Simulation summary

B3LYP-D4/C-PCM with no outer waters gives the dication [Cr(C6H5O2)(H2O)4]²⁺ in water (octahedral, quartet, ligand bound by 1 phenolic O and 1 phenolic OH, protonated at coordinated phenolic O; ligand, in any protonation state: catecholate) a Cr–O(phenolic) bond length of 1.882 Å, a bond length from Cr to the ligand's phenolic OH of 2.020 Å, a minimum Cr–O(H2O) bond distance of 2.008 Å and a longest Cr–O(aqua) distance of 2.046 Å.